r²SCAN predicts that Rb4NaHg3F12 (Im-3m, #229) has a μ_0M of 0.032 T and a spin polarization at the Fermi level of -88 %.

r2SCAN+rVV10 gives RbTlSiSe2S (C2/m, #12) an elastic shear modulus of 8.9 GPa, an E of 23.0 GPa, a Poisson's ratio σ of 0.29, a density of 4.72 g/cc, a bulk modulus of 17.9 GPa and an A_U of 4.3.